Calculated properties

| Formula | System | Theory | Deformation energy of the substrate [eV] | Energy cost of distorting the adsorbate from its free geometry to its adsorbed geometry [eV] | E_int between the deformed adsorbate and surface [eV] | E_ads,nl (nonlocal dispersion part of the adsorption energy) [eV] |
|---|---|---|---|---|---|---|
| SiH2(NHtBu)2 adsorbed on α-quartz SiO2(0001) with 9.7 geminal silanols per nm² | coverage 0.70 per nm², intact | r2SCAN+rVV10 | 0.38 | 0.17 | -1.43 | -0.49 |